Calculated properties

| formula | system | functional | remark | result |
|---|---|---|---|---|
| amorphous InGaZnO₄ (a-InGaZnO₄) | O atom (bonded to 1 In and 2 Ga; 3.66 Å from the defect) at an O vacancy (charge 0; the missing O was bonded to 1 In, 2 Ga and 1 Zn; nearest metals In at 1.6 Å, Zn at 2.0 Å, Ga at 2.3 Å, Ga at 2.5 Å and Ga at 2.8 Å) | HSE06 on r2SCAN geometries | such values missed their lab check; a learned potential made the glass | quadrupole coupling C_Q of ¹⁷O 5.08 MHz |
| a-In–Ga–Zn–O with cation ratio In:Ga:Zn = 4:1:1 | O atom (bonded to 3 In and 1 Zn at 2.03 to 2.33 Å), defect-free quenched configuration #4 | HSE06 on r2SCAN geometries | such values missed their lab check; a learned potential made the glass | quadrupole coupling C_Q of ¹⁷O 2.09 MHz |
| a-In–Ga–Zn–O with cation ratio In:Ga:Zn = 2:1:1 | O atom (bonded to 2 In and 1 Ga at 1.81 to 2.22 Å), defect-free quenched configuration #4 | r2SCAN meta-GGA | such values missed their lab check; a learned potential made the glass | quadrupole coupling C_Q of ¹⁷O 4.78 MHz; field-gradient asymmetry η 0.39 |
| a-In–Ga–Zn–O with cation ratio In:Ga:Zn = 4:2:3 | O atom (bonded to 1 In and 3 Zn; 3.90 Å from the defect) at an O vacancy (charge +2; the missing O was bonded to 3 In and 1 Ga; nearest metals In at 2.0 Å, In at 2.4 Å, In at 2.7 Å, Ga at 2.9 Å and In at 3.2 Å) | LAK on r2SCAN geometries | such values missed their lab check; a learned potential made the glass | quadrupole coupling C_Q of ¹⁷O -2.11 MHz |
| a-InZnO (In:Zn = 5:1) | O atom (bonded to 4 In at 2.12 to 2.23 Å), defect-free quenched configuration #1 | r2SCAN meta-GGA | such values missed their lab check; a learned potential made the glass | quadrupole coupling C_Q of ¹⁷O 1.19 MHz; field-gradient asymmetry η 0.76 |
| a-In–Ga–Zn–O with cation ratio In:Ga:Zn = 5:1:3 | O atom (bonded to 1 In, 1 Ga and 2 Zn; 2.52 Å from the defect) at an O vacancy holding two H (charge +2; as one H on metal and a hydroxyl; the missing O was bonded to 3 In and 1 Ga; nearest metals Ga at 1.8 Å, In at 2.3 Å, In at 2.3 Å, In at 2.3 Å and In at 3.5 Å) | r2SCAN meta-GGA | such values missed their lab check; a learned potential made the glass | quadrupole coupling C_Q of ¹⁷O 3.07 MHz; field-gradient asymmetry η 0.44 |
| a-In–Ga–Zn–O with cation ratio In:Ga:Zn = 1:1:4 | O atom (bonded to 2 In and 2 Zn; 3.17 Å from the defect) at an O vacancy holding one H (charge +1; as H on metal; the missing O was bonded to 1 In and 2 Zn; nearest metals Zn at 1.8 Å, In at 2.0 Å, Zn at 3.0 Å, Zn at 3.1 Å and Ga at 3.1 Å) | r2SCAN meta-GGA | such values missed their lab check; a learned potential made the glass | quadrupole coupling C_Q of ¹⁷O 2.36 MHz; field-gradient asymmetry η 0.64 |
| amorphous In₂O₃ (a-In₂O₃) | O atom (bonded to 4 In at 2.14 to 2.29 Å), defect-free quenched configuration #3 | HSE06 on r2SCAN geometries | such values missed their lab check; a learned potential made the glass | quadrupole coupling C_Q of ¹⁷O -2.05 MHz |